DFT results

- 6 µm zinc-blende BN layer doped at 1×10¹⁶ cm⁻³: VASP (mBJ) BV 2590 V, E-field for an electron avalanche coefficient of 10⁴ cm⁻¹ 7.57 MV/cm, E_th for impact ionization by holes 7.50 eV
- GaAs with 10% GaP, doped with 10^19.3 cm⁻³ Be, grown at 1000 °C with anion share 0.5 and 10^−1 bar of hydrogen, annealed at 475 °C: our DFT code (r2SCAN) supersaturation of the dopant -0.827 eV
- MgPt2Si in P63/mmc, no. 194, (0001)-oriented surface: r2SCAN surface energy 1.37 J/m^2
- Li3AlTe3 in P1, no. 1: r2SCAN+rVV10 volume 26.2 Å³ per atom